r2SCAN + SOC gives YMn6Ge6 in P6/mmm a manganese orbital moment m_orb for S ∥ c of 0.022 Bohr magnetons and a Mn orbital moment for magnetization along the a axis of 0.018 Bohr magnetons.

r2SCAN gives Ti3CoPt in P2_1/m an electric field gradient V_zz at Pt of -8.96 ×10²¹ V/m² and a (V_xx − V_yy)/V_zz at the Pt site of 0.99.

r2SCAN predicts that Ba3Sc2HfO9 in P-3m1 has a magnon stiffness constant D of 850 meV Å² and an A_ex of 3.1 pJ/m.

r2SCAN + SOC predicts that Zr2Fe2Ge2C in C2/m has a MAE/V of 0.11 MJ/m³ and a magnetic anisotropy energy (MAE) of 0.036 meV per magnetic atom.

r2SCAN gives Ba2PtAuIn4 in Amm2 an electric field gradient V_zz at Pt of 12.8 ×10²¹ V/m², a (V_xx − V_yy)/V_zz at the Pt site of 0.55, an electric field gradient V_zz at Au of 12.1 ×10²¹ V/m², a (V_xx − V_yy)/V_zz at the Au site of 0.27, a size of the Au NMR quadrupolar coupling C_Q of 160 MHz and a frequency of the uppermost Au NQR line of 81.0 MHz.

r2SCAN with HSE06 band edges gives a Hf-for-Ti substitution (Hf_Ti) in anatase (TiO2) (in the growth that favours it most) (remark: further charges may be stable) a formation energy in the 0 charge state with the Fermi level at the valence band maximum of 0.42 eV.

r2SCAN gives Sr2Pd3Au4 in Fmmm a size of the Au NMR quadrupolar coupling C_Q of 263 MHz and a frequency of the uppermost Au NQR line of 132 MHz.

r2SCAN+rVV10 with HSE06 band edges gives the tetragonal Cu2HgSiTe4(110)/rhombohedral Sb2TeSe2(0001) heterojunction (remark: this method missed its lab check) a conduction band offset of the film with respect to the substrate of 0.62 eV.

HSE06 + SOC gives holes in CaIrIn4 in Pmma a thermoelectric power at room temperature and a carrier density of 1e+18 cm⁻³ of 2 μV K⁻¹ and a thermoelectric power at room temperature and a carrier density of 1e+19 cm⁻³ of 2 μV K⁻¹.

GW (G0W0 from r2SCAN) predicts that Ba2Cu3VS6 in C2/c has a calculated lowest direct bandgap of 1.52 eV, a calculated band gap including spin-orbit coupling of 1.42 eV and a calculated E_g^dir (with SOC) of 1.52 eV.

HSE06 predicts that Sm3AlC in Pm-3m has an undoped electrical conductivity over relaxation time at room temperature of 12 ×10¹⁸ per Ω m s, an undoped electrical conductivity over relaxation time at 600 K of 20 ×10¹⁸ per Ω m s and an undoped electrical conductivity over relaxation time at 900 K of 31 ×10¹⁸ per Ω m s.

r2SCAN predicts that the 189Os Mössbauer spectrum of skutterudite YOs4P12 has an isomer shift δ at the Os site referred to the iridium-189 source of -0.05 mm/s, a quadrupolar coupling constant at the Os nucleus of 15.72 mm/s, an electric field gradient V_zz at Os of 22.1 ×10²¹ V/m² and a (V_xx − V_yy)/V_zz at the Os site of 0.00.

r2SCAN predicts that AgPN2 in I-42d has a hole polaron effective mass of 2.2 m_e.

r2SCAN gives Sr2BN2I in P21/m (at 600 K) a κ_L along b in a single 100 nm grain of 1.5 W/m·K.

r2SCAN predicts that CrRu2Ir5 in Fmm2 has an electric field gradient V_zz at Ru of -0.84 ×10²¹ V/m² and a (V_xx − V_yy)/V_zz at the Ru site of 0.15.

r2SCAN gives Y3Cu3Al in C2/m a density of states at the Fermi level of 0.74 per eV per atom and a bare electronic specific heat coefficient γ of 12.25 mJ/(mol K²).